We ran PBE0-D3(BJ) on r2SCAN+rVV10 geometries on the reaction Si-O + HF → Si-F + H-O of one molecule with one Si-O bond in densified vitreous SiO$_{2}$ (a single typical 1.62 Å bond between the attacked Si (bound to 4 O) and the leaving O (bound to 2 Si, bond angle 139°)) (remark: the glass is a bond-switching model; the attacked bond doesn't fully break) and found that its calculated gap of the cell at Γ (at the transition state) is 8.21 eV and its calculated gap of the cell at Γ (in the product) is 8.15 eV.
When CH$_{3}$OH on the (110) surface of molybdenum precovered with 2.7 CH$_{2}$CHCH$_{2}$ species per nm² (surface cell area 1.12 nm²) is calculated with rev-vdW-DF2, the shortest bond from adsorbate O to surface Mo is 2.33 Å, the C-H bond length within the adsorbate is 1.10 Å, the C-O bond length within the adsorbate is 1.44 Å and the O-H bond length within the adsorbate is 0.99 Å.